formula; symmetry; system; method; remark; result
Mg2TiPd9; P4/mmm; -; rev-vdW-DF2; -; density of electronic states g(E) within roughly 0.4 eV on either side of the Fermi level 0.842 states/eV per atom
MnNbRu2; No. 12; -; HSE06; -; net magnetic moment μ 1.02 μB/atom
CGa6Ti10; No. 162; zinc substituting for gallium, 1 out of 18; HSE06; -; substitutional energy 1.18 eV
Al4Fe7Ga; No. 164; zinc substituting for aluminum (next to 1 Al, 10 Fe and 3 Ga), 1 out of 12; PBEsol; -; "density of electronic states g(E) within roughly 0.4 eV on either side of the Fermi level 0.796 states/eV per atom; spin polarization P close to the Fermi level -28.74 %; net magnetic moment of the simulation cell (spin only) 38.28 Bohr magnetons; largest single-site spin moment (m_max) 2.191 Bohr magnetons"
Co4IrTi; No. 216; niobium substituting for titanium, x_Nb = 25%; PBEsol; -; "density of electronic states g(E) within roughly 0.4 eV on either side of the Fermi level 1.287 states/eV per atom; spin polarization P close to the Fermi level -50.14 %; net magnetic moment of the simulation cell (spin only) 23.18 Bohr magnetons; largest single-site spin moment (m_max) 1.493 Bohr magnetons"
Ca3InN3; Cmcm; (001) surface, 10.0 Å film; PBEsol; -; IP 3.57 eV
Ta2Fe3Co; -; (10-10) film, about 12 Å thick (on the ordered crystal's own axes), with Mo for the outermost Fe; HSE06; doubtful: the cells may be in different spin or electronic states, so their differences needn't come from the stated change; net magnetic moment μ 1.39 μB/atom
Lu2TlF7; Cmmm; (100) surface, 3.4 Å film; PBEsol; -; IP 8.42 eV
Ag5AuZn6(010) slab; No. 65; 6.6 Å thick film; HSE06; -; theoretical energy band gap 0.00 eV
Al3Si2Y2(001) slab; No. 12; 12.9 Å thick film; LDA; -; density of electronic states g(E) within roughly 0.2 eV on either side of the Fermi level 0.429 states/eV per atom
Ga8S2Se5Te; No. 156; neutral missing gallium atom (site 5 of 8), 48 atoms/cell; r²SCAN+D3(BJ); -; "average outward breathing displacement of the defect's nearest neighbours -0.281 Å; maximum atomic displacement in the host lattice 1.302 Å"
AsFO; No. 14; phosphorus substituting for arsenic, 1 out of 8; LDA; doubtful: it includes the strain energy of another functional's geometry; substitutional energy -1.15 eV
Ta6Co7; R-3m; (10-11) surface, 8.2 Å film; r2SCAN; -; workfunction 4.22 eV
Al2Ga2In3Sb7; No. 8; neutral gallium antisite on the antimony site (site 4 of 7), 42-atom supercell, referenced to the pure elements; HSE06; doubtful: it includes the strain energy of another functional's geometry; defect formation energy 2.36 eV
F2Hg3S2; No. 199; oxygen substituting for fluorine, x_O = 25%; PBEsol; -; "net magnetic moment of the simulation cell (spin only) 1 Bohr magnetons; largest single-site spin moment (m_max) 0.504 Bohr magnetons"
BiO6PtRa; No. 149; neutral native oxygen interstitial, 27-atom supercell, referenced to the pure elements; PBEsol; -; defect formation energy 2.66 eV